Calculated properties

monoclinic TlBiF4 in P2_1 / r2SCAN / volume: 16 Å³/atom
orthorhombic CeCrB4 in Cmmm / r2SCAN / volume: 10 Å³/atom
SnI2F2 in C2/m / r²SCAN+rVV10 / volume: 28 Å³/atom
monoclinic Ba(N3)Cl in P2_1/m / HSE06 / volume: 20 Å³/atom
trigonal SrAlSi2 in P-3m1 / r2SCAN / volume: 23 Å³/atom
monoclinic KCoPdF6 in P2/m / r²SCAN+U / volume: 15 Å³/atom
monoclinic Si2H6ClF in Pc / r²SCAN+D4 / volume: 15 Å³/atom
Tb3HO4 in P-6m2 / r2SCAN / volume: 14 Å³/atom
rhombohedral MnMoCl6 in R-3 / r²SCAN+rVV10 / volume: 22 Å³/atom
rhombohedral Rb3Sc2CrO6 in R-3m / r2SCAN / volume: 14 Å³/atom
TlAlTe2 in I-4m2 / PBE / volume: 33 Å³/atom
tetragonal KFe2N2 in I4/mmm / r2SCAN / volume: 16 Å³/atom